With r2SCAN+D3(BJ), we obtain for Ba3O [Cmme] a density of states within about 0.2 eV of the Fermi level of 1.067 states/eV per atom.
Calculations on La2Au6Al [P-3m1] with optB88-vdW yield a formation energy of -0.7 eV/atom.
Calculations on RbBrCl2 [R-3m] ((0001) plane strained biaxially by +2%, remaining dimensions unchanged) with evGW@r2SCAN yield a theoretical smallest direct gap of 6.605 eV.
Calculations on Ta2RuCo3Ni2 [Cmmm] with DFT (PBEsol) yield a bulk modulus of 261 GPa.
With DFT (r2SCAN), we obtain for Pt4S [P-42_1c] (at 5 GPa) a density of states within about 0.2 eV of the Fermi level of 0.469 states/eV per atom.
Calculations on COTe [R3m] (at 2 GPa) with optB88-vdW yield a volume of 23 Å³/atom.
Calculations on Cd2SnGeAs4 [I-42m] (+1.5% [110]/[001] shear strain) with DFT (r2SCAN) yield a mean distance to the nearest neighbour of 2.529 Å, a shortest distance from As to its first shell of neighbours of 2.461 Å and a longest distance from As to its first shell of neighbours of 2.670 Å.
With mBEEF, we obtain for HgAsSb [P3m1] (+2% biaxial strain in the (0001) plane, other dimensions held) (remark: doubtful) an energy relative to the unstrained cell of 2.264 meV/atom.
With rSCAN, we obtain for cubic trivanadium silicide a density of states within about 0.2 eV of the Fermi level of 1.452 states/eV per atom.
With PBEsol+DMFT, we obtain for YCr2AlO6 [R3] a theoretical band gap of 2.7 eV.
Calculations on Cu3AuIn5Sn3 [Cm] with hybrid DFT (HSE06) yield a theoretical band gap of 0.0 eV.
With DFT (r2SCAN), we obtain for Cd3MgO4 [Cmmm] a volume of 12 Å³/atom.
Calculations on MnIrCoAl [P4_2/mmc] with RPA@PBEsol (remark: doubtful: it includes the strain energy of another functional's geometry) yield an energy relative to the F-43m order of 10.05 meV/atom.
With DFT (r2SCAN), we obtain for MgBePbSiAs4 [C2] a volume of 23 Å³/atom.
With DFT (PBEsol), we obtain for MgSc2HfO6 [P-6m2] a formation energy of -3.2 eV/atom.
Calculations on Sn2STe [Amm2] with B3LYP yield a theoretical band gap of 0.8 eV.
Calculations on PbZnSSe [R3m] with rev-vdW-DF2 yield a hole mass (harmonic mean over directions) of 0.395 m_e.
Calculations on C4H3Cl2NS [P21/c] (at 1.5 GPa) with PET-OMAD-S+D3(BJ) (machine-learned potential) yield a lowest optical phonon at the zone centre (negative if imaginary) of 13.11 cm⁻¹.
Calculations on Mg2AgAuSe4 [Cmmm] with DFT (r2SCAN) (remark: doubtful: the gap is so narrow that the bands may be crossed or inverted) yield a theoretical smallest direct gap of 0.600 eV.
Calculations on C8H4As2 [P2_1/c] (at 3 GPa) with rVV10 (remark: doubtful) yield a density of states within about 0.4 eV of the Fermi level of 0.045 states/eV per atom.
With DD-r2SCANH, we obtain for MgMnTeO6 [P312] (at 4 GPa) (remark: not the ground state) a theoretical band gap of 4.3 eV.
With OFR2, we obtain for Rb2MoOCl5 [I4mm] (+2% (110) biaxial strain) a net magnetic moment of 0.1 μB/atom.
Calculations on BaPdZn3 [Pm-3m] with DFT (r2SCAN) yield a volume of 23 Å³/atom.
Calculations on SrSn2Te3 [P-3m1] with DFT (r2SCAN) yield a mean electron effective mass of 0.19 m_e.